First-principles data

Task: estimate the r2SCAN+rVV10 result for a wurtzite-type Al$_{0.86}$B$_{0.14}$N(0001) capacitor with V-terminated VN(111) electrodes at zero bias (8 cation planes thick, ordered alloy with zigzag chains of the rarer cation, rock-salt VN strained to fit the film, single domain) (remark: not checked against measurements).
Answer: mean out-of-plane polar cation–anion displacement δ$_{z}$ in the bulk crystal 0.56 Å

Q: What does r2SCAN + one-dimensional multiphonon theory with HSE06 coupling give for Sr on Hf's site next to a vacancy of O in monoclinic HfO2 [P21/c] (on the O site with 3 Hf neighbours at a mean 2.08 Å, net spin 1 μB at charge -1 and 0 μB at charge -2) (remark: other routes probably dominate; such values missed their lab check badly, and real capture can be far faster)?
A: The electron trapping cross-section at 300 K, direct multiphonon mechanism, trap charge -1 before capture is 5.8e-20 cm².

Task: estimate the HSE06 hybrid DFT result for Cr$_\text{i}$ migration in zinc-blende InP [No. 216] (path: the lowest for long-range travel, charge +1).
Answer: activation energy for migration 0.73 eV

Task: estimate the transition-state theory on r2SCAN+rVV10 result for a single S adatom on bare GaN(10-10) (remark: this method missed its lab check on barriers; the search for paths was incomplete; the program warned about an electronic state; assumes that the spin changes freely along the path).
Answer: surface-diffusion hop rate per path, second-lowest-barrier direction, 25 °C 9.9e-11 s⁻¹, surface-diffusion hop rate per path, second-lowest-barrier direction, 100 °C 4.9e-06 s⁻¹, surface-diffusion hop rate per path, second-lowest-barrier direction, 250 °C 1.1 s⁻¹ and surface-diffusion hop rate per path, second-lowest-barrier direction, 400 °C 1100 s⁻¹

Q: What does PBEsol ΔSCF on HSE06 geometries give for a Zr atom (bonded to 6 O at 2.10 to 2.30 Å and 1 Cl at 2.42 Å; bonded to the added Cl; 1.7 Å into the orthorhombic Hf0.5Zr0.5O2 from the interface) at an O vacancy with added Cl (charge 0; spin moment 1 μB; 0.6 Å into the orthorhombic Hf0.5Zr0.5O2 from the interface) in a stack of interface model of orthorhombic Hf$_{0.5}$Zr$_{0.5}$O$_{2}$(100) on a-SiO$_{2}$ (remark: atoms' shifts narrowly missed their lab check; one small model of the interface; the alloy is an ordered stand-in)?
A: The Zr 3d binding-energy shift excluding final-state screening, vs. the same atom with no defect is -0.26 eV and the core-hole screening contribution to the Zr 3d shift with respect to the same atom in the absence of the defect is -0.82 eV.

Task: estimate the r2SCAN ΔSCF on r2SCAN+rVV10 geometries result for a C atom (in CH3; bonded to 3 H, and to Si of the surface) of reacted AlMe2Cl (split into CH3AlCl2 (with Cl from the slab, on Cl) and CH3 (on Si)) on (101)-oriented α-cristobalite SiO$_{2}$ with 4.9 × 10¹⁴ surface Cl atoms/cm² (coverage 0.61 per nm²) (remark: not checked against measurements; other products may be lower).
Answer: C 1s core-electron binding energy shift (ΔCEBE) relative to C attached to 3 H and Al in an isolated (CH3)2AlCl molecule -0.21 eV, initial-state C 1s core-level binding-energy shift (reference: C bonded to 3 H and Al in gaseous AlMe2Cl) 0.58 eV and ΔBE_final(C 1s) vs. gas-phase AlMe2Cl, C with 3 H and Al neighbours -0.79 eV

Task: estimate the r2SCAN+rVV10 result for the reaction O-H* + Ti(NMe2)4 → O-Ti(NMe2)3* + HNMe2 (first ligand exchange) on hydroxylated monoclinic ZrO2(-111), with 2.3 terminal OH, 2.3 bridging OH and 2.3 H2O per nm² (1.33 nm² cell) (remark: not checked against measurements).
Answer: pre-reaction adsorption energy, negative when bound -1.02 eV, E(separated products) − E(separated reactants) -1.27 eV, reaction energy from separated reactants to separated products, best site found -2.22 eV, reaction energy ΔE, separated reactants → adsorbed products (before desorption) -1.41 eV and desorption energy of the gas-phase product 0.14 eV

Task: estimate the RPBE//rev-vdW-DF2 result for dissociation of adsorbed H$_{2}$O$_{2}$ into 2 adsorbed OH on Co(0001) (remark: only an estimate, as no saddle converged).
Answer: forward barrier E$_{a}$,fwd, referenced to the adsorbed reactant 0.14 eV and TS energy vs. gas-phase reactant 0.09 eV

Q: What does rev-vdW-DF2//r2SCAN+rVV10 give for the ligand transfer F* + Al(C2H5)3 → C2H5* + AlF(C2H5)2, which hands C2H5 to a top Zr atom (originally bonded to 6 F) on β-ZrF$_{4}$($\bar{1}$11) surface (1.80 nm² cell) (remark: not checked against measurements)?
A: The ΔE of the deepest bound state found vs. the separated reactants is -1.27 eV and the ΔE$_{reaction}$, most strongly bound state found to noninteracting products is 1.45 eV.

Task: estimate the rev-vdW-DF2 result for gaseous Al2(tBu)4(C2H5N2)(NH2) (C2H5N2 has SMILES C=N[N-]C) (from the crystal with space group P21/c, 4 formula units per primitive cell).
Answer: μ 1.52 D, mean Al–N bond distance 1.962 Å and mean Al–C bond distance 2.016 Å

Q: What does PBE0-D3(BJ)/SMD//B3LYP-D4 give for the reaction of HOCl with GeH$_{2}$(OH)(SiH$_{3}$) in water to give HCl and GeH$_{2}$(OH)(OSiH$_{3}$) (undissociated molecules at 1 mol/L in pure water, no explicit solvent) (remark: checked against only a few measurements)?
A: The free energy of reaction ΔG$_{r}$ (T = 25 °C) is -346.5 kJ mol⁻¹.

Task: estimate the HSE06//r2SCAN+rVV10 result for the reaction HCl(g) → HCl(surface, split or whole) on clean hexagonal La$_{2}$O$_{3}$(0001) after uptake of 7.5 HCl/nm² (1.20 nm² cell) (remark: not checked against measurements; a rebuilt layer, which a real surface needn't reach).
Answer: mean energy change of the reaction on going from zero to this coverage -2.11 eV and ΔE$_{r}$ averaged over the coverage interval starting at 5.8 nm⁻² and ending at this coverage -2.52 eV

Q: What does LAK on r2SCAN geometries give for an O atom (bonded to 2 In and 1 Ga at 1.82 to 2.29 Å) in amorphous indium gallium oxide with an atomic In:Ga ratio of 1:1 (defect-free, quenched sample 8) (remark: such values missed their lab check; a learned potential made the glass)?
A: The ¹⁷O quadrupolar coupling constant C_Q is 4.27 MHz.

Q: What does PBE0-D3(BJ)//ωB97X-D3(BJ) give for the gas-phase ligand exchange Cu(iPr-amd) + SiH(CH3)3 → CuH + Si(CH3)3(N(C(CH3)(NCH(CH3)2))(CH(CH3)2)) (iPr-amd: N,N'-diisopropylacetamidinate) (remark: not checked against measurements)?
A: The enthalpy of reaction at 298 K is 15.3 kJ mol⁻¹.

Task: estimate the LAK on r2SCAN geometries result for BP (F-43m) with a substitutional oxygen concentration of 1.3×10²¹ cm⁻³ (3.12% of the phosphorus sublattice) (periodic array of neutral dopants, at the undoped r2SCAN lattice, site symmetry 3m, no spin-orbit coupling) (remark: not checked against measurements; one dopant per cell can't show mixed charge states).
Answer: free carriers per dopant in the host bands 0.00

Q: What does r2SCAN meta-GGA give for Mn$_\text{i}$ migration in Ti$_{2}$CN [No. 141] (an ordered alloy)?
A: The q$_{Bader}$(Mn) at the transition state is 0.57 e, the μ(Mn) at the transition state is 0.95 μB, the defect relaxation volume in the saddle-point configuration is 17.8 Å^3, the closest Mn-N contact in the saddle-point configuration is 1.82 Å, the closest Mn-C contact in the saddle-point configuration is 1.86 Å and the closest Mn-Ti contact in the saddle-point configuration is 2.01 Å.